DFT results

formula, system, theory, remark, result
non-crystalline InGaZnO4 formed by cooling at 270 kelvin per picosecond, "O atom (bonded to 2 In and 2 Ga at 1.90 to 2.30 Å), pristine, quenched model 5", HSE06 on r²SCAN geometries, such values missed their lab check; a learned potential made the glass, ¹⁷O quadrupole coupling C_Q (eQV_zz/h) -1.24 MHz
a-In-Ga-O (cation ratio In:Ga = 1:1), "O atom (bonded to 2 In and 2 Ga; 3.70 Å from the defect) at interstitial H (charge -1; as H on metal; nearest metals Ga at 1.8 Å, In at 2.0 Å, In at 2.7 Å, In at 3.1 Å and In at 3.4 Å)", HSE06 on r²SCAN geometries, such values missed their lab check; a learned potential made the glass; usually not the lowest form at this charge; includes a lasting rearrangement of the glass, ¹⁷O quadrupole coupling C_Q (eQV_zz/h) 2.53 MHz
amorphous In-Ga-Zn oxide (In:Ga:Zn = 10:1:1), "O atom (bonded to 4 In; 3.67 Å from the defect) at interstitial H (charge +1; as a hydroxyl; nearest metals Ga at 2.4 Å, In at 2.6 Å, In at 2.9 Å, In at 3.1 Å and In at 3.3 Å)", r²SCAN, such values missed their lab check; a learned potential made the glass; includes a lasting rearrangement of the glass, ¹⁷O quadrupole coupling C_Q (eQV_zz/h) -2.92 MHz; η (EFG) 0.41
amorphous 1:2:1 indium-gallium-zinc oxide, "O atom (bonded to 3 In and 1 Ga; 3.60 Å from the defect) at an O vacancy holding two H (charge +2; as one H on metal and a hydroxyl; the missing O was bonded to 1 In, 2 Ga and 1 Zn; nearest metals Ga at 1.7 Å, Ga at 2.2 Å, In at 2.4 Å, Zn at 2.5 Å and Zn at 3.6 Å)", r²SCAN, such values missed their lab check; a learned potential made the glass, ¹⁷O quadrupole coupling C_Q (eQV_zz/h) -2.72 MHz; η (EFG) 0.87
amorphous Ga-Zn oxide (Ga:Zn = 1:1), "O atom (bonded to 2 Ga and 2 Zn; 3.24 Å from the defect) at an O vacancy holding one H (charge -1; as H on metal; the missing O was bonded to 2 Ga and 1 Zn; nearest metals Ga at 1.9 Å, Zn at 1.9 Å, Ga at 2.4 Å, Zn at 3.2 Å and Ga at 3.3 Å)", r²SCAN, "such values missed their lab check; a learned potential made the glass; metals trap two of the electrons, and in HSE06 such forms are almost never as stable as charge +1", ¹⁷O quadrupole coupling C_Q (eQV_zz/h) 2.39 MHz; η (EFG) 0.61
amorphous In2O3 (a-In2O3), "O atom (bonded to 4 In at 2.07 to 2.25 Å), pristine, quenched model 2", LAK on r²SCAN geometries, such values missed their lab check; a learned potential made the glass, ¹⁷O quadrupole coupling C_Q (eQV_zz/h) 2.94 MHz
amorphous In-Ga-Zn oxide (In:Ga:Zn = 4:2:3), "O atom (bonded to 1 In, 1 Ga and 1 Zn; 3.83 Å from the defect) at an O vacancy holding one H (charge -1; as H on metal; the missing O was bonded to 2 In and 2 Zn; nearest metals Zn at 1.8 Å, Zn at 1.9 Å, In at 2.1 Å, In at 2.5 Å and Zn at 3.6 Å)", LAK on r²SCAN geometries, "such values missed their lab check; a learned potential made the glass; it may ionize in a larger cell; metals trap two of the electrons, and in HSE06 such forms are almost never as stable as charge +1; the sign means little, as η is near 1", ¹⁷O quadrupole coupling C_Q (eQV_zz/h) 4.05 MHz
amorphous 3:1:1 indium-gallium-zinc oxide, "O atom (bonded to 2 In and 1 Ga at 1.82 to 2.23 Å), pristine, quenched model 4", LAK on r²SCAN geometries, "such values missed their lab check; a learned potential made the glass; the sign means little, as η is near 1", ¹⁷O quadrupole coupling C_Q (eQV_zz/h) 2.88 MHz
a-Ga-Zn-O (cation ratio Ga:Zn = 2:1), "O atom (bonded to 2 Ga and 1 Zn; 3.26 Å from the defect) (the lower in coupling of 2 such) at an O vacancy (charge +2; the missing O was bonded to 3 Ga; nearest metals Ga at 2.4 Å, Ga at 2.5 Å, Ga at 2.6 Å, Ga at 2.8 Å and Zn at 3.0 Å)", r²SCAN, such values missed their lab check; a learned potential made the glass; includes a lasting rearrangement of the glass, ¹⁷O quadrupole coupling C_Q (eQV_zz/h) 3.23 MHz; η (EFG) 0.42
amorphous 4:1:1 indium-gallium-zinc oxide, "O atom (bonded to 2 Ga and 1 Zn at 1.85 to 1.99 Å), pristine, quenched model 1", r²SCAN with semicore states, such values missed their lab check; a learned potential made the glass, ¹⁷O quadrupole coupling C_Q (eQV_zz/h) 5.48 MHz
amorphous 2:1:1 indium-gallium-zinc oxide, "O atom (bonded to 3 In and 1 Zn; 2.73 Å from the defect) at an O vacancy holding one H (charge +1; as H on metal; the missing O was bonded to 4 In; nearest metals In at 2.0 Å, In at 2.3 Å, In at 2.5 Å, In at 2.7 Å and In at 3.6 Å)", r²SCAN, such values missed their lab check; a learned potential made the glass, ¹⁷O quadrupole coupling C_Q (eQV_zz/h) 2.86 MHz; η (EFG) 0.74
amorphous In-Ga oxide (In:Ga = 1:2), "O atom (bonded to 3 Ga; 2.42 Å from the defect) at an O vacancy (charge +2; the missing O was bonded to 4 Ga; nearest metals Ga at 2.1 Å, Ga at 2.1 Å, Ga at 2.1 Å, Ga at 2.2 Å and Ga at 3.3 Å)", HSE06 on r²SCAN geometries, such values missed their lab check; a learned potential made the glass, ¹⁷O quadrupole coupling C_Q (eQV_zz/h) 6.76 MHz
a-In-Zn-O (cation ratio In:Zn = 1:3), "O atom (bonded to 1 In and 3 Zn; 3.24 Å from the defect) at interstitial H (charge +1; as a hydroxyl; nearest metals Zn at 2.4 Å, Zn at 2.5 Å, Zn at 2.5 Å, Zn at 2.5 Å and In at 2.6 Å)", LAK on r²SCAN geometries, such values missed their lab check; a learned potential made the glass, ¹⁷O quadrupole coupling C_Q (eQV_zz/h) -2.99 MHz
amorphous 3:1:2 indium-gallium-zinc oxide, "O atom (bonded to 3 In and 1 Zn; 3.72 Å from the defect) at interstitial H (charge -1; as a hydroxyl; nearest metals Ga at 2.4 Å, In at 2.6 Å, In at 2.7 Å, Zn at 3.3 Å and In at 3.6 Å)", r²SCAN, "such values missed their lab check; a learned potential made the glass; it may ionize in a larger cell; metals trap two of the electrons, and in HSE06 such forms are almost never as stable as charge +1", ¹⁷O quadrupole coupling C_Q (eQV_zz/h) 4.14 MHz; η (EFG) 0.24
amorphous In-Ga-Zn oxide (In:Ga:Zn = 5:1:3), "O atom (bonded to 1 In, 1 Ga and 1 Zn; 2.91 Å from the defect) at interstitial H (charge -1; as H on metal; nearest metals Zn at 1.7 Å, Ga at 1.7 Å, Zn at 2.8 Å, Zn at 2.9 Å and Ga at 3.1 Å)", r²SCAN, such values missed their lab check; a learned potential made the glass; usually not the lowest form at this charge; includes a lasting rearrangement of the glass, ¹⁷O quadrupole coupling C_Q (eQV_zz/h) 5.48 MHz; η (EFG) 0.49
amorphous In-Ga-Zn oxide (In:Ga:Zn = 1:1:2), "O atom (bonded to 1 In, 1 Ga and 1 Zn at 1.86 to 2.23 Å), defect-free, quenched sample 1", HSE06 on r²SCAN geometries, such values missed their lab check; a learned potential made the glass, ¹⁷O quadrupole coupling C_Q (eQV_zz/h) 5.18 MHz
amorphous 1:3:6 indium-gallium-zinc oxide, "O atom (bonded to 4 Zn; 3.17 Å from the defect) at an O vacancy holding one H (charge +1; as H on metal; the missing O was bonded to 1 In, 1 Ga and 2 Zn; nearest metals Ga at 1.9 Å, Zn at 2.0 Å, Zn at 2.4 Å, In at 2.8 Å and Zn at 3.6 Å)", HSE06 on r²SCAN geometries, such values missed their lab check; a learned potential made the glass, ¹⁷O quadrupole coupling C_Q (eQV_zz/h) 1.54 MHz
amorphous 5:1:6 indium-gallium-zinc oxide, "O atom (bonded to 1 In, 1 Ga and 1 Zn; 3.42 Å from the defect) at interstitial H (charge +1; as a hydroxyl; nearest metals Zn at 2.3 Å, In at 2.4 Å, In at 2.5 Å, Zn at 2.6 Å and In at 3.0 Å)", HSE06 on r²SCAN geometries, such values missed their lab check; a learned potential made the glass, ¹⁷O quadrupole coupling C_Q (eQV_zz/h) 5.25 MHz
amorphous 2:1:3 indium-gallium-zinc oxide, "O atom (bonded to 3 Zn; 3.22 Å from the defect) at an O vacancy (charge 0; the missing O was bonded to 1 In, 1 Ga and 2 Zn; nearest metals Zn at 1.7 Å, In at 1.7 Å, Ga at 2.0 Å, Zn at 2.4 Å and Zn at 3.5 Å)", r²SCAN, such values missed their lab check; a learned potential made the glass; it may ionize in a larger cell; includes a lasting rearrangement of the glass, ¹⁷O quadrupole coupling C_Q (eQV_zz/h) 3.06 MHz; η (EFG) 0.80